{"compound": "Y4PtSe2S", "space_group": "No. 10", "method": "HSE06 hybrid DFT", "theoretical band gap [eV]": 0.00}
{"compound": "LaIr3Sn2", "space_group": "No. 191", "method": "r2SCAN meta-GGA", "volume per atom [Å³/atom]": 20.2}
{"compound": "AgMnInTe3", "space_group": "No. 8", "method": "r2SCAN+rVV10", "shear modulus G [GPa]": 12.5, "tensile modulus [GPa]": 34.2, "Poisson ratio (ν)": 0.37, "mass per unit volume [g/cm^3]": 5.62, "bulk modulus (K) [GPa]": 43.2, "universal anisotropy": 0.97}
{"compound": "CsRbEu2Sb2", "space_group": "No. 99", "method": "r2SCAN+rVV10", "average Bader volume of Cs [Å^3]": 45.1, "average Bader volume of Rb [Å^3]": 35.5, "average Bader volume of Eu [Å^3]": 25.9, "average Bader volume of Sb [Å^3]": 64.8}